Simulation summary

CaAlGe in I4_1md, no. 109 by r²SCAN => density 3.43 g/cm³, cohesive energy 3.70 eV atom⁻¹, electronic density of states at the Fermi level N(E_F) 0.34 per eV per atom
NaMn2CrO6 in C2/m, no. 12 by r2SCAN+rVV10 => density 4.08 g/cm³, energy above the convex hull of competing phases 35 meV/atom, cohesive energy 5.06 eV atom⁻¹
Tl2CuBeCl6 in P2_1/m, no. 11 by r2SCAN+rVV10 => density 4.62 g/cm³, energy above the convex hull of competing phases 36 meV/atom, cohesive energy 3.30 eV atom⁻¹
Rb2AgIrBr6 in R-3m, no. 166 by r2SCAN+rVV10 => density 5.27 g/cm³, energy above the convex hull of competing phases 14 meV/atom, cohesive energy 3.17 eV atom⁻¹
Gd2NiIr3Si4 in P-4m2, no. 115 by r²SCAN => density 10.85 g/cm³, energy above the convex hull of competing phases 19 meV/atom, cohesive energy 6.33 eV atom⁻¹, electronic density of states at the Fermi level N(E_F) 0.34 per eV per atom
Ni2Se3S in R-3 by r2SCAN+rVV10 => density 6.16 g/cm³, cohesive energy 3.85 eV atom⁻¹
CuVF7 in P-1 by r2SCAN+U => density 3.47 g/cm³, energy above the convex hull of competing phases 12 meV/atom
Lu2Hf2BS3 in R-3m, no. 166, ISPIN = 1 by PBE => density 9.54 g/cm³, cohesive energy 6.03 eV atom⁻¹, electronic density of states at the Fermi level N(E_F) 0.33 per eV per atom
Ba8(O2)9 in Immm, no. 71 by r²SCAN => density 5.39 g/cm³, cohesive energy 4.46 eV atom⁻¹
Na2LiVH6 in P2_1/c, no. 14 by r²SCAN => density 1.77 g/cm³, energy above the convex hull of competing phases 62 meV/atom, cohesive energy 2.47 eV atom⁻¹
MnGaF3 in Cmcm, no. 63 by r2SCAN+U => density 3.94 g/cm³, energy above the convex hull of competing phases 186 meV/atom
MnFeCo4Si2 in P4/mmm, no. 123 by PBE => density 7.48 g/cm³, energy above the convex hull of competing phases -5 meV/atom, cohesive energy 5.15 eV atom⁻¹, electronic density of states at the Fermi level N(E_F) 0.25 per eV per atom
NaAgI2 in I41/amd by r²SCAN => density 5.14 g/cm³, cohesive energy 2.48 eV atom⁻¹
CdI2-type VI2 in P-3m1 by r²SCAN => density 4.95 g/cm³, cohesive energy 3.26 eV atom⁻¹; vs lab value: density = 5.26 g/cm³, cohesive energy = 3.4 eV per atom (heats of formation)
NaScSe2 in P2_1/m, no. 11 by r²SCAN => density 4.09 g/cm³, energy above the convex hull of competing phases 22 meV/atom, cohesive energy 4.36 eV atom⁻¹
Fe2CoNi in Fm-3m, no. 225 by r²SCAN => density 8.29 g/cm³, cohesive energy 4.75 eV atom⁻¹, electronic density of states at the Fermi level N(E_F) 1.286 per eV per atom
YSc5Si4 in Amm2, no. 38 by PBE => density 3.52 g/cm³, energy above the convex hull of competing phases 61 meV/atom, cohesive energy 5.04 eV atom⁻¹, electronic density of states at the Fermi level N(E_F) 0.96 per eV per atom
SrRh4BiAs2 in P4/mmm, no. 123 by r²SCAN => density 9.00 g/cm³, energy above the convex hull of competing phases 63 meV/atom, cohesive energy 4.53 eV atom⁻¹, electronic density of states at the Fermi level N(E_F) 0.40 per eV per atom
YbF2 in Fm-3m, no. 225 by r2SCAN+rVV10 => density 8.35 g/cm³, cohesive energy 5.41 eV atom⁻¹, electronic density of states at the Fermi level N(E_F) 0.473 per eV per atom; vs lab value: density = 7.985 g/cm³ (293 K)
NaBaTiNbO6 in F-43m, no. 216 by r²SCAN => density 5.27 g/cm³, energy above the convex hull of competing phases 25 meV/atom, cohesive energy 6.18 eV atom⁻¹
Sr(ClO2)2 in Ccce, no. 68 by r²SCAN => density 3.27 g/cm³, energy above the convex hull of competing phases 300 meV/atom, cohesive energy 3.19 eV atom⁻¹; vs lab value: Sr(ClO2)2 (phase not stated): density = 3.23 g/cm³ (298 K)
Rh5Ga2Ge in Pbam, no. 55 by r²SCAN => density 10.95 g/cm³, energy above the convex hull of competing phases -25 meV/atom, cohesive energy 5.16 eV atom⁻¹, electronic density of states at the Fermi level N(E_F) 0.45 per eV per atom
Ba2IrAuGe2 in P21 by PBE => density 8.19 g/cm³, energy above the convex hull of competing phases -12 meV/atom, cohesive energy 4.26 eV atom⁻¹, electronic density of states at the Fermi level N(E_F) 0.25 per eV per atom
Tl2Cu3O4 in C2/m by r2SCAN+rVV10 => density 8.03 g/cm³, energy above the convex hull of competing phases 158 meV/atom, cohesive energy 3.77 eV atom⁻¹
RbMg3Co2In6 in P6/mmm, no. 191 by r²SCAN => density 5.93 g/cm³, energy above the convex hull of competing phases 56 meV/atom, cohesive energy 2.58 eV atom⁻¹, electronic density of states at the Fermi level N(E_F) 0.39 per eV per atom
CaCN2 in R-3m, no. 166 by r²SCAN => density 2.30 g/cm³, energy above the convex hull of competing phases -453 meV/atom, cohesive energy 5.84 eV atom⁻¹; vs lab value: density = 2.29 g/cm³ (hexagonal, 298 K)
rock-salt CrN in Fm-3m, no. 225 by r²SCAN => density 6.17 g/cm³, cohesive energy 5.00 eV atom⁻¹; vs lab value: density = 6.14 g/cm³ (cubic, theoretical density), cohesive energy = 5.15 eV per atom (rock-salt)
RbEu2Ta3O10 in P4/mmm by r²SCAN => density 7.72 g/cm³, cohesive energy 6.75 eV atom⁻¹, electronic density of states at the Fermi level N(E_F) 0.27 per eV per atom
SnRu2Se2I4 in C2/m by r²SCAN => density 6.09 g/cm³, energy above the convex hull of competing phases 253 meV/atom, cohesive energy 3.05 eV atom⁻¹
InIrS3 in P2_1/c, no. 14 by r²SCAN => density 7.20 g/cm³, energy above the convex hull of competing phases 78 meV/atom, cohesive energy 4.24 eV atom⁻¹
Ba2CrF6 in P4/mbm, no. 127 by r²SCAN => density 4.08 g/cm³, cohesive energy 5.02 eV atom⁻¹
SrPtSi3 in Cmmm, no. 65 by r²SCAN => density 6.18 g/cm³, energy above the convex hull of competing phases 111 meV/atom, cohesive energy 4.88 eV atom⁻¹, electronic density of states at the Fermi level N(E_F) 0.35 per eV per atom